First-principles data

- CrIr5RhPd (space group P4/mmm): r2SCAN meta-GGA a-axis lattice constant 3.829 Å, c 7.681 Å, ρ 18.03 g/cm3, average nearest-neighbor distance 2.682 Å, mean Rh–neighbor distance (12 nearest neighbors) 2.685 Å, mean Ir–neighbor distance (12 nearest neighbors) 2.715 Å